Computed values

At the r²SCAN+rVV10 shifted to the HSE06 gap level, Tl3TmSc2Se6 [C2/m] shows a long-wavelength refractive index of 2.87, a high-frequency relative permittivity of 8.25, a real part of the complex refractive index at 589 nm of 3.23, an optical birefringence (λ → ∞) of 0.145, a birefringence (λ = 589 nm) of 0.241 and an optical absorption edge at 1 μm⁻¹ (direct transitions only) of 2.36 eV.
According to r²SCAN shifted to the HSE06 gap, AgRuVO6 [C2/c] has a long-wavelength refractive index of 3.81, a high-frequency relative permittivity of 14.5, a real part of the complex refractive index at 589 nm of 3.50, an optical birefringence (λ → ∞) of 0.451, a birefringence (λ = 589 nm) of 1.397 and an optical absorption edge at 1 μm⁻¹ (direct transitions only) of 1.24 eV.
At the r²SCAN+rVV10 shifted to the HSE06 gap level, CaTl<sub>3</sub>Rb<sub>3</sub>Cl<sub>8</sub> [R-3m] shows a long-wavelength refractive index of 1.72, a high-frequency relative permittivity of 2.95, a real part of the complex refractive index at 589 nm of 1.75, an optical birefringence (λ → ∞) of 0.020, a birefringence (λ = 589 nm) of 0.023 and an Abbe number V<sub>d</sub> of 29.
At the r²SCAN shifted to the HSE06 gap level, DyGdLi<sub>2</sub>F<sub>8</sub> [I-4] shows a long-wavelength refractive index of 1.46, a high-frequency relative permittivity of 2.14, a real part of the complex refractive index at 589 nm of 1.47, an optical birefringence (λ → ∞) of 0.013, a birefringence (λ = 589 nm) of 0.013 and an Abbe number V<sub>d</sub> of 130.
According to r²SCAN+U+rVV10 shifted to the HSE06 gap, MnRb<sub>4</sub>Br<sub>6</sub> [R-3c] has a long-wavelength refractive index of 1.70, a high-frequency relative permittivity of 2.91, a real part of the complex refractive index at 589 nm of 1.73, an optical birefringence (λ → ∞) of 0.007, a birefringence (λ = 589 nm) of 0.007 and an Abbe number V<sub>d</sub> of 34.
At the r²SCAN+rVV10 shifted to the HSE06 gap level, Ag<sub>3</sub>CeBr<sub>7</sub> [Cm] shows a long-wavelength refractive index of 2.29, a high-frequency relative permittivity of 5.25, a real part of the complex refractive index at 589 nm of 2.10, an optical birefringence (λ → ∞) of 0.073, a birefringence (λ = 589 nm) of 0.313 and an optical absorption edge at 1 μm⁻¹ (direct transitions only) of 1.26 eV.
At the r²SCAN+rVV10 shifted to the HSE06 gap level, KS6Br [P-1] shows a long-wavelength refractive index of 2.07, a high-frequency relative permittivity of 4.30, a real part of the complex refractive index at 589 nm of 2.18, an optical birefringence (λ → ∞) of 0.510, a birefringence (λ = 589 nm) of 0.611 and an Abbe number V<sub>d</sub> of 13.
At the r²SCAN shifted to the HSE06 gap level, Zn<sub>5</sub>Lu<sub>2</sub>Ba<sub>3</sub>O<sub>11</sub> [F-43m] shows a long-wavelength refractive index of 1.93, a high-frequency relative permittivity of 3.72, a real part of the complex refractive index at 589 nm of 1.97, an Abbe number V<sub>d</sub> of 33, an optical absorption edge at 1 μm⁻¹ (direct transitions only) of 3.95 eV and a calculated excess of the optical onset over the energy gap of 0.01 eV.
At the r²SCAN+rVV10 shifted to the HSE06 gap level, As<sub>2</sub>Se<sub>2</sub>Cl [P-1] shows a long-wavelength refractive index of 2.63, a high-frequency relative permittivity of 6.94, a real part of the complex refractive index at 589 nm of 3.02, an optical birefringence (λ → ∞) of 0.252, a birefringence (λ = 589 nm) of 0.442 and an optical absorption edge at 1 μm⁻¹ (direct transitions only) of 2.30 eV.
At the r²SCAN+U shifted to the HSE06 gap level, FeHP<sub>2</sub>O<sub>7</sub> [P2<sub>1</sub>/c] shows a long-wavelength refractive index of 1.70, a high-frequency relative permittivity of 2.91, a real part of the complex refractive index at 589 nm of 1.74, an optical birefringence (λ → ∞) of 0.048, a birefringence (λ = 589 nm) of 0.052 and an Abbe number V<sub>d</sub> of 26.
At the r²SCAN shifted to the HSE06 gap level, NpTl<sub>2</sub>O<sub>2</sub>F<sub>4</sub> [C2/m] shows a long-wavelength refractive index of 1.81, a high-frequency relative permittivity of 3.27, a real part of the complex refractive index at 589 nm of 1.84, an optical birefringence (λ → ∞) of 0.156, a birefringence (λ = 589 nm) of 0.158 and an Abbe number V<sub>d</sub> of 42.
At the r²SCAN shifted to the HSE06 gap level, BiZn<sub>2</sub>O<sub>6</sub>P [Pnma] shows a long-wavelength refractive index of 1.91, a high-frequency relative permittivity of 3.65, a real part of the complex refractive index at 589 nm of 1.95, an optical birefringence (λ → ∞) of 0.064, a birefringence (λ = 589 nm) of 0.073 and an Abbe number V<sub>d</sub> of 39.
At the r²SCAN shifted to the HSE06 gap + spin-orbit coupling level, Ga<sub>2</sub>PbSe<sub>2</sub>S<sub>2</sub> [Cccm] shows a long-wavelength refractive index of 2.78, a high-frequency relative permittivity of 7.72, a real part of the complex refractive index at 589 nm of 3.10, an optical birefringence (λ → ∞) of 0.065, a birefringence (λ = 589 nm) of 0.148 and an optical absorption edge at 1 μm⁻¹ (direct transitions only) of 2.64 eV.
According to r²SCAN+rVV10 shifted to the HSE06 gap, C2H12Cl4N6Zn [P-1] has a long-wavelength refractive index of 1.64, a high-frequency relative permittivity of 2.70, a real part of the complex refractive index at 589 nm of 1.66, an optical birefringence (λ → ∞) of 0.079, a birefringence (λ = 589 nm) of 0.083 and an Abbe number V<sub>d</sub> of 46.
In the lab, MgF2 (P42/mnm) shows a refractive index of 1.39 (at 500 nm, wavelength approximate) and a size of the birefringence of 0.012 (single crystal, at 589.3 nm). In the lab, MgF2 (rutile, P42/mnm) shows an electronic permittivity of 1.91. At the r²SCAN shifted to the HSE06 gap level, alpha-PbO2-type MgF<sub>2</sub> shows a long-wavelength refractive index of 1.38, a high-frequency relative permittivity of 1.90, a real part of the complex refractive index at 589 nm of 1.38, an optical birefringence (λ → ∞) of 0.009, a birefringence (λ = 589 nm) of 0.009 and an Abbe number V<sub>d</sub> of 130.
According to r²SCAN+rVV10 shifted to the HSE06 gap, C<sub>22</sub>H<sub>42</sub>N<sub>4</sub>NiO<sub>6</sub> [P-1] has a long-wavelength refractive index of 1.60, a high-frequency relative permittivity of 2.56, a real part of the complex refractive index at 589 nm of 1.61, an optical birefringence (λ → ∞) of 0.051, a birefringence (λ = 589 nm) of 0.054 and an Abbe number V<sub>d</sub> of 69.
According to r²SCAN shifted to the HSE06 gap, ScAsO<sub>3</sub> [C2/c] has a long-wavelength refractive index of 1.98, a high-frequency relative permittivity of 3.93, a real part of the complex refractive index at 589 nm of 2.03, an optical birefringence (λ → ∞) of 0.111, a birefringence (λ = 589 nm) of 0.118 and an Abbe number V<sub>d</sub> of 31.
At the r²SCAN+U shifted to the HSE06 gap level, TlFe(PO4)2 [I-4m2] shows a long-wavelength refractive index of 1.95, a high-frequency relative permittivity of 3.81, a real part of the complex refractive index at 589 nm of 2.02, an optical birefringence (λ → ∞) of 0.117, a birefringence (λ = 589 nm) of 0.135 and an Abbe number V<sub>d</sub> of 16.
At the r²SCAN shifted to the HSE06 gap level, TiLuO<sub>3</sub>Br [C2/m] shows a long-wavelength refractive index of 2.10, a high-frequency relative permittivity of 4.42, a real part of the complex refractive index at 589 nm of 2.16, an optical birefringence (λ → ∞) of 0.078, a birefringence (λ = 589 nm) of 0.088 and an Abbe number V<sub>d</sub> of 28.
According to r²SCAN shifted to the HSE06 gap, Cu10Fe2Sb4S13 [I-42m] has a long-wavelength refractive index of 3.35, a high-frequency relative permittivity of 11.2, a real part of the complex refractive index at 589 nm of 3.94, an optical birefringence (λ → ∞) of 0.150, a birefringence (λ = 589 nm) of 0.225 and an optical absorption edge at 1 μm⁻¹ (direct transitions only) of 1.49 eV.
According to r²SCAN+rVV10 shifted to the HSE06 gap, PdSb<sub>2</sub>F<sub>12</sub> [P-1] has a long-wavelength refractive index of 1.55, a high-frequency relative permittivity of 2.40, a real part of the complex refractive index at 589 nm of 1.58, an optical birefringence (λ → ∞) of 0.079, a birefringence (λ = 589 nm) of 0.110 and an Abbe number V<sub>d</sub> of 16.
At the r²SCAN shifted to the HSE06 gap level, RuCaCs<sub>2</sub>H<sub>6</sub> [P-3m1] shows a long-wavelength refractive index of 1.82, a high-frequency relative permittivity of 3.31, a real part of the complex refractive index at 589 nm of 1.89, an optical birefringence (λ → ∞) of 0.113, a birefringence (λ = 589 nm) of 0.137 and an optical absorption edge at 1 μm⁻¹ (direct transitions only) of 3.10 eV.
According to r²SCAN shifted to the HSE06 gap, Zn3Al2Se6 [R3] has a long-wavelength refractive index of 2.39, a high-frequency relative permittivity of 5.73, a real part of the complex refractive index at 589 nm of 2.52, an optical birefringence (λ → ∞) of 0.026, a birefringence (λ = 589 nm) of 0.031 and an Abbe number V<sub>d</sub> of 14.
According to r²SCAN+rVV10 shifted to the HSE06 gap, GaIrSe3 [P21/m] has a long-wavelength refractive index of 3.16, a high-frequency relative permittivity of 9.98, a real part of the complex refractive index at 589 nm of 3.74, an optical birefringence (λ → ∞) of 0.404, a birefringence (λ = 589 nm) of 0.577 and an optical absorption edge at 1 μm⁻¹ (direct transitions only) of 1.80 eV.